Calculated properties

Task: estimate the HSE06 result for a neutral Si-on-Ru antisite in Sc3Ru3Ge2Si [P-62m] (27-atom cell, from the pure elements) (remark: doubtful: it includes the strain energy of another functional's geometry).
Answer: defect formation enthalpy ΔH<sub>f</sub> 2.57 eV

Task: estimate the HSE06 result for a neutral Si-on-Rh antisite (Si<sub>Rh</sub>) in YRhPtSi<sub>2</sub> [I-4m2] (25-atom cell, from the pure elements) (remark: doubtful: it includes the strain energy of another functional's geometry).
Answer: defect formation enthalpy ΔH<sub>f</sub> 2.56 eV

Task: estimate the PET-OMat-S (machine-learned potential) result for a neutral Ti vacancy in TiTaCo3Cu [R3m] (24-atom cell, from the pure elements).
Answer: defect formation enthalpy ΔH<sub>f</sub> 2.63 eV

Task: estimate the AM05 result for a neutral interstitial H atom (H<sub>i</sub>) in ordered BaPt<sub>3</sub>Sn<sub>0.5</sub>Ge<sub>0.5</sub> [C2/m] (30-atom cell, from the pure elements) (remark: doubtful: it includes the strain energy of another functional's geometry).
Answer: defect formation enthalpy ΔH<sub>f</sub> -0.02 eV

Task: estimate the PBEsol result for a neutral native As interstitial (As<sub>i</sub>) in InAl<sub>2</sub>NAs<sub>2</sub> [I-4m2] (30-atom cell, from the pure elements).
Answer: defect formation enthalpy ΔH<sub>f</sub> 0.17 eV

Task: estimate the mBEEF result for a neutral Sb-on-In antisite (Sb<sub>In</sub>) (site 1 of 3) in ordered In<sub>0.375</sub>Ga<sub>0.5</sub>Al<sub>0.125</sub>Sb [Cm] (48-atom cell, from the pure elements) (remark: doubtful: it includes the strain energy of another functional's geometry).
Answer: defect formation enthalpy ΔH<sub>f</sub> 1.49 eV

Task: estimate the HSE06 result for a neutral interstitial O atom (O<sub>i</sub>) in La<sub>3</sub>Zn<sub>8</sub>In<sub>3</sub> [C2/m] (28-atom cell, from the pure elements) (remark: doubtful: it includes the strain energy of another functional's geometry).
Answer: defect formation enthalpy ΔH<sub>f</sub> -2.69 eV

Task: estimate the PET-OMat-S (machine-learned potential) result for a neutral vacancy on the In sublattice (V<sub>In</sub>) (next to 1 Ag, 6 In and 5 Ni) in Ni<sub>5</sub>AgIn<sub>9</sub> [P31m] (30-atom cell, from the pure elements).
Answer: defect formation enthalpy ΔH<sub>f</sub> 1.28 eV